DFT results

r2SCAN+U and HSE06 run on Fe3O4 (Cmcm) finished: highest LO frequency of the IR-active modes = 638 cm⁻¹
r²SCAN run on BeP2N4 (R-3) finished: highest LO frequency of the IR-active modes = 1244 cm⁻¹
r²SCAN run on Rb2O2H2SeCl4 (Cmc21) finished: highest LO frequency of the IR-active modes = 3803 cm⁻¹
r2SCAN and r2SCAN+rVV10 run on Cu2MgGeTe4 (I-42m) finished: highest LO frequency of the IR-active modes = 274 cm⁻¹